Calculated properties

formula  system  method  remark  initial-state Mo 3d core-level shift relative to the average line inside the electrode [eV]
amorphous Al2O3 between Mo(110) electrodes with 6.2 more O per nm²  model's only Mo atom bonded to ten Mo and one O in the electrode in a stack  PBEsol on r²SCAN geometries  atoms' shifts narrowly missed their lab check; one small model of the interface; the stack has a lower, rebuilt form  0.14